First-principles data

Within r²SCAN, C trapped at a vacancy of N in Ta2N [P-31m] (the lowest of the inequivalent N sites, C next to 6 Ta) (remark: not checked against measurements; the lowest interstitial has a host atom off its site, which may take a high barrier to reach; in the undisturbed crystal it would dissolve less, bind to vacancies more strongly and perhaps move faster) is found to have an interstitial C–vacancy binding energy without zero-point correction (positive = attractive) of 2.24 eV and an interstitial C–vacancy binding energy including zero-point energy (positive = attractive) of 2.24 eV.